compound, space group, method, remark, total magnetic moment per atom [μB/atom], measured
triclinic Bi₃TaO₇, "P1̄, no. 2", r2SCAN, -, 0.00, -
rhombohedral CsKCa₂F₆, "R32, no. 155", r2SCAN0, -, 0.00, -
trigonal CsVMoCl₆, "P3m1, no. 156", r2SCAN+rVV10, -, 0.00, -
rhombohedral NpO₂F₂, "R3̄m, no. 166", r2SCAN+rVV10, -, 0.00, -
tetragonal Os₂WTe₃, "P4/mmm, no. 123", r2SCAN, -, 0.23, -
tetragonal K₄OBr₂, "I4/mmm, no. 139", PBE, -, 0.00, -
TlGd4O4Br, P42/mmc, r2SCAN, -, 0.11, -
orthorhombic Nd₄Cu₃MoO₁₂, "Pmn2₁, no. 31", r2SCAN, 4f moments left out, 0.05, -
monoclinic Ac₂NiTcO₆, "P2₁/c, no. 14", r2SCAN+U, -, 0.00, -
PdPt2S3, P42/mmc, HSEsol, -, 0.00, -
tetragonal BaCuSn₃, "I4mm, no. 107", PBE, -, 0.00, -
monoclinic CdMnCrO₄, "C2/c, no. 15", r2SCAN+U, -, 0.00, -
tetragonal CsK₄Br₅, "I4/mmm, no. 139", r2SCAN+rVV10, -, 0.00, -
tetragonal Co₂RhPt₂, "I4/mmm, no. 139", r2SCAN, -, 1.19, -
monoclinic KLi₂H₃S₃, "Cm, no. 8", r2SCAN, -, 0.00, -
cubic Ba₂SbI, "Fm3̄m, no. 225", r2SCAN, -, 0.00, -
BaRhSb, P-6m2, r2SCAN, -, 0.12, -
rhombohedral TlBe₂(BO₃)F₂, "R32, no. 155", r2SCAN, -, 0.00, -
hollandite-type KCr₄O₈, -, PBEsol, -, 0.69, saturation moment per atom 0.68 μB
hexagonal LiEuAs, "P6₃/mmc, no. 194", r2SCAN+rVV10, -, 2.33, -
tetragonal Mn₂Au₄ZnAl, "P4/mmm, no. 123", PBE, -, 0.00, -
Ni2MnI2, P-3m1, r2SCAN+rVV10, -, 0.00, -
tetragonal CsHgAsS₄, "I4̄, no. 82", r2SCAN+rVV10, -, 0.00, -
tetragonal LuU₄O₄S₅, "I4/mmm, no. 139", r2SCAN, the magnetic order is undecided, 0.63, -